DFT results

compound  case  theory  remark  result
a-WO₃ with 4.1 OH/nm² (W native oxide model)  reaction O-H* + MoO2Cl2 → O-MoO2Cl* + HCl at a full inhibitor layer of (dimethylamino)trimethylsilane (bound by SiMe3(NMe2) + H* → SiC3H9* + C2H7N; 2.7 per nm²), less one molecule per cell,, 1.46 nm² cell, gas at 10 Pa  transition-state theory on rev-vdW-DF2//r²SCAN+rVV10  not checked against measurements; one patch of a glass that a learned potential made; with estimated vibrations  log10(r_net / s⁻¹) per site at 250 °C, competing reactions neglected -8.4; log10(r_net / s⁻¹) per site at 400 °C, competing reactions neglected -6.7; log10(r_net / s⁻¹) per site at 550 °C, competing reactions neglected -5.6
clean (110) surface of tungsten  reaction MoCl5 → MoCl4* + Cl* at a full inhibitor layer of 1,3-diisopropylimidazol-2-ylidene (bound by IiPr → C9H15N2* + ½ H2; 1.3 per nm²), 1.48 nm² cell, gas at 10 Pa  transition-state theory on r²SCAN+rVV10  not checked against measurements; an unconfirmed saddle; other bonds change too; the inhibitors move aside, over an unknown barrier; with estimated vibrations  log10(r_net / s⁻¹) per site at 250 °C, competing reactions neglected 4.1; log10(r_net / s⁻¹) per site at 400 °C, competing reactions neglected 4.0; log10(r_net / s⁻¹) per site at 550 °C, competing reactions neglected 3.8
Cu₂O(100) with a bridging OH density of 5.6 nm⁻², as a model of the native oxide on Cu  reaction C6H11* + H2O → C6H12O + H* at a full inhibitor layer of 3-hexyne (bound by hexyne + H* → C6H11*; 2.8 per nm²), 1.43 nm² cell, gas at 10 Pa  transition-state theory on rev-vdW-DF2//r²SCAN+rVV10  r2SCAN+rVV10 missed its lab check on layers' densities and losses; a higher saddle may lie on the way; with estimated vibrations  log10(r_net / s⁻¹) per site at 150 °C, competing reactions neglected -17.6; log10(r_net / s⁻¹) per site at 250 °C, competing reactions neglected -14.1; log10(r_net / s⁻¹) per site at 350 °C, competing reactions neglected -11.8; log10(r_net / s⁻¹) per site at 450 °C, competing reactions neglected -10.0
a-SiO₂ (4.1 OH/nm²)  reaction O-H* + Hf(MeCp)2Me(OMe) → O-Hf(MeCp)2(OMe)* + CH4 (Hf(MeCp)2Me(OMe) = methoxo(methyl)bis(methylcyclopentadienyl)hafnium) at a full inhibitor layer of (dimethylamino)trimethylsilane (bound by SiMe3(NMe2) + H* → SiC3H9* + C2H7N; 2.8 per nm²), 1.45 nm² cell, gas at 10 Pa  transition-state theory on optB88-vdW//r²SCAN+rVV10  not checked against measurements; a structure isn't fully relaxed; from a constrained structure, not a true saddle; one patch of a glass that a learned potential made; the final products' energy is unknown; the slab has a lower form; with estimated vibrations  log10(r_net / s⁻¹) per site at 150 °C, competing reactions neglected -33.9; log10(r_net / s⁻¹) per site at 250 °C, competing reactions neglected -28.1; log10(r_net / s⁻¹) per site at 350 °C, competing reactions neglected -24.2
amorphous Si₂N₂O functionalized with NH₂ at 1.7/nm², OH at 3.4/nm² and NH at 3.4/nm²  reaction PH3 → PH2* + H* (with the H going to the surface's N or O, opening one of the surface's Si-N bonds), 1.18 nm² cell, gas at 10 Pa  transition-state theory on HSE06-D3(BJ)//r²SCAN+rVV10  r2SCAN+rVV10 missed its lab check on sticking probabilities; its edge-sharing tetrahedra may be unusually reactive; one patch of a glass that a learned potential made; the product can fall back, so it assumes a further step that takes 1 s; the slab has a lower form  log10(r_net / s⁻¹) per site at 150 °C, competing reactions neglected -17.5; log10(r_net / s⁻¹) per site at 250 °C, competing reactions neglected -14.3; log10(r_net / s⁻¹) per site at 350 °C, competing reactions neglected -13.6; log10(r_net / s⁻¹) per site at 450 °C, competing reactions neglected -13.3
clean (111) surface of copper  reaction [C4H9O3P]H* + RuO4 → [C4H9O3P]RuO3(OH)* at a full inhibitor layer of butylphosphonic acid (bound by BuPO3H2 → PC4H10O3* + ½ H2; 5.4 per nm²), less one molecule per cell,, 1.48 nm² cell, gas at 10 Pa  transition-state theory on optB88-vdW//r²SCAN+rVV10  not checked against measurements; from a constrained structure, not a true saddle; its electronic state is in doubt; the adsorbed precursor is ionized, so this holds only at about one per cell; the rate leaves out the wait in a deeper state, so may be far too fast; the reference layer relaxed to a lower form; the top may be a constrained point on the way into the layer; with estimated vibrations  log10(r_net / s⁻¹) per site at 150 °C, competing reactions neglected -0.5; log10(r_net / s⁻¹) per site at 250 °C, competing reactions neglected -0.5; log10(r_net / s⁻¹) per site at 350 °C, competing reactions neglected -2.0
AlN(0001) with every outermost Al atom capped, 75% by NH₂ and 25% by NH₃  reaction N-H* + Mo(MeCp)(CO)2(NO) → N-Mo(CO)2(NO)* + MeCpH (Mo(MeCp)(CO)2(NO) = dicarbonyl(methylcyclopentadienyl)(nitrosyl)molybdenum), 1.00 nm² cell, gas at 10 Pa  transition-state theory on optB88-vdW//r²SCAN+rVV10  r2SCAN+rVV10 missed its lab check on sticking probabilities; a higher saddle may lie on the way; the polar slab has an unscreened field; with estimated vibrations  log10(r_net / s⁻¹) per site at 150 °C, competing reactions neglected -25.9; log10(r_net / s⁻¹) per site at 250 °C, competing reactions neglected -21.1; log10(r_net / s⁻¹) per site at 350 °C, competing reactions neglected -17.9; log10(r_net / s⁻¹) per site at 450 °C, competing reactions neglected -15.5
a-Al₂O₃ (7.2 OH/nm²)  reaction [C2F3O2]* + Mo(CO)6 → [C2F3O2]Mo(CO)5* + CO at a full inhibitor layer of CF3COOH (bound by CF3COOH + OH* → C2O2F3* + H2O; 3.6 per nm²), 1.11 nm² cell, gas at 10 Pa  transition-state theory on optB88-vdW//r²SCAN+rVV10  not checked against measurements; an unconfirmed saddle; one patch of a glass that a learned potential made; the separated products may be too high; the slab has a lower form; with estimated vibrations  log10(r_net / s⁻¹) per site at 150 °C, competing reactions neglected -9.3; log10(r_net / s⁻¹) per site at 250 °C, competing reactions neglected -7.5; log10(r_net / s⁻¹) per site at 350 °C, competing reactions neglected -6.3
a-HfO₂ (6.7 OH/nm²)  reaction O-H* + Hf(OtBu)4 → O-Hf(OtBu)3* + tBuOH (Hf(OtBu)4 = tetrakis(tert-butoxo)hafnium), 2.39 nm² cell, gas at 10 Pa  transition-state theory on HSE06-D3(BJ)//r²SCAN+rVV10  r2SCAN+rVV10 missed its lab check on sticking probabilities; includes a surface proton's move; one patch of a glass that a learned potential made  log10(r_net / s⁻¹) per site at 150 °C, competing reactions neglected 4.1; log10(r_net / s⁻¹) per site at 250 °C, competing reactions neglected 4.0; log10(r_net / s⁻¹) per site at 350 °C, competing reactions neglected 4.0; log10(r_net / s⁻¹) per site at 450 °C, competing reactions neglected 4.0
bare (100) face of TiN  reaction [C4H9O3P]H* + MoF6 → [C4H9O3P]MoF5* + HF at a full inhibitor layer of butylphosphonic acid (bound by BuPO3H2 → PC4H10O3* + ½ H2; 5.6 per nm²), 1.78 nm² cell, gas at 10 Pa  transition-state theory on optB88-vdW//r²SCAN+rVV10  not checked against measurements; from a constrained structure, not a true saddle; its electronic state is in doubt; the adsorbed precursor is ionized, so this holds only at about one per cell; the final products' energy is unknown; with estimated vibrations  log10(r_net / s⁻¹) per site at 250 °C, competing reactions neglected -32.6; log10(r_net / s⁻¹) per site at 400 °C, competing reactions neglected -25.5; log10(r_net / s⁻¹) per site at 550 °C, competing reactions neglected -20.9
clean (110) surface of molybdenum  reaction Mo(NtBu)2(NMe2)2 → Mo(NtBu)(NMe2)2* + NtBu* (Mo(NtBu)2(NMe2)2 = bis(tert-butylimido)bis(dimethylamido)molybdenum) at a full inhibitor layer of pyridine (bound by pyridine → C5H4N* + ½ H2; 4.6 per nm²), less one molecule per cell,, 1.54 nm² cell, gas at 10 Pa  transition-state theory on rev-vdW-DF2//r²SCAN+rVV10  not checked against measurements; from a constrained structure, not a true saddle; its electronic state is in doubt; the final products' energy is unknown; the inhibitors move aside, over an unknown barrier; with estimated vibrations  log10(r_net / s⁻¹) per site at 150 °C, competing reactions neglected -57.0; log10(r_net / s⁻¹) per site at 250 °C, competing reactions neglected -47.3; log10(r_net / s⁻¹) per site at 350 °C, competing reactions neglected -40.7
amorphous Si₃N₄, surface groups: 4.3 NH₂/nm² + 4.3 NH/nm²  reaction C3H8Cl2NSi* + H* → C3H9Cl2NSi at a full inhibitor layer of trichloro(propyl)silane (bound by Si(nPr)Cl3 + H* → SiC3H7Cl2* + HCl; 2.6 per nm²), 1.16 nm² cell  transition-state theory on rev-vdW-DF2//r²SCAN+rVV10  r2SCAN+rVV10 missed its lab check on layers' densities and losses; its edge-sharing tetrahedra may be unusually reactive; one patch of a glass that a learned potential made; other bonds change too; the loss may only thin the layer; the slab has a lower form  log10(r_net / s⁻¹) per site at 150 °C, competing reactions neglected -17.2; log10(r_net / s⁻¹) per site at 250 °C, competing reactions neglected -11.4; log10(r_net / s⁻¹) per site at 350 °C, competing reactions neglected -7.4; log10(r_net / s⁻¹) per site at 450 °C, competing reactions neglected -4.5
p(2×2) asymmetric-dimer structure of clean Si₀.₅Ge₀.₅(100)  reaction SiCl4 → SiCl3* + Cl*, 1.22 nm² cell, gas at 10 Pa  transition-state theory on rev-vdW-DF2//r²SCAN+rVV10  this method missed its lab check on sticking probabilities; a by-product's leaving isn't counted; a lower path may exist; one random arrangement of the alloy; the saddle covers only part of the step; with estimated vibrations  log10(r_net / s⁻¹) per site at 150 °C, competing reactions neglected -0.2; log10(r_net / s⁻¹) per site at 250 °C, competing reactions neglected 0.0; log10(r_net / s⁻¹) per site at 350 °C, competing reactions neglected 0.2; log10(r_net / s⁻¹) per site at 450 °C, competing reactions neglected -0.3
bare Ru(0001)  reaction [C4H7O]* + HfCp(NMe2)3 → NMe2* + [C4H7O]Hf(C5H5)(NMe2)2* (HfCp(NMe2)3 = (cyclopentadienyl)tris(dimethylamido)hafnium) at a full inhibitor layer of butanal (bound by butanal → C4H7O* + ½ H2; 3.8 per nm²), 1.57 nm² cell, gas at 10 Pa  transition-state theory on r²SCAN+rVV10  not checked against measurements; a product has no bond to the surface, and might desorb; an unconfirmed saddle; with estimated vibrations  log10(r_net / s⁻¹) per site at 150 °C, competing reactions neglected -27.1; log10(r_net / s⁻¹) per site at 250 °C, competing reactions neglected -23.3; log10(r_net / s⁻¹) per site at 350 °C, competing reactions neglected -20.6
hydroxylated m-ZrO₂(-111) surface (4.5 bridging OH/nm²)  reaction [C5H13O2Si]* + Ru(tmm)(CO)3 → [C5H13O2Si]Ru(tmm)(CO)2* + CO (Ru(tmm)(CO)3 = tricarbonyl(trimethylenemethane)ruthenium) at a full inhibitor layer of trimethoxy(propyl)silane (bound by Si(nPr)(OMe)3 + H* → SiC5H13O2* + CH4O; 2.3 per nm²), 1.33 nm² cell, gas at 10 Pa  transition-state theory on r²SCAN+rVV10  not checked against measurements; from a constrained structure, not a true saddle; the final products' energy is unknown; with estimated vibrations  log10(r_net / s⁻¹) per site at 150 °C, competing reactions neglected -48.8; log10(r_net / s⁻¹) per site at 250 °C, competing reactions neglected -39.6; log10(r_net / s⁻¹) per site at 350 °C, competing reactions neglected -33.3
Si(100)-(2×1), with one H on each dimer atom  reaction Si-H* + MoCp2H2 → Si-MoH2(C5H5)* + CpH (MoCp2H2 = bis(cyclopentadienyl)dihydridomolybdenum), 1.18 nm² cell, gas at 10 Pa  transition-state theory on rev-vdW-DF2//r²SCAN+rVV10  this method missed its lab check on sticking probabilities; a higher saddle may lie on the way; a lower path may exist; an upper limit; with estimated vibrations  log10(r_net / s⁻¹) per site at 150 °C, competing reactions neglected -12.1; log10(r_net / s⁻¹) per site at 250 °C, competing reactions neglected -9.8; log10(r_net / s⁻¹) per site at 350 °C, competing reactions neglected -8.3; log10(r_net / s⁻¹) per site at 450 °C, competing reactions neglected -7.1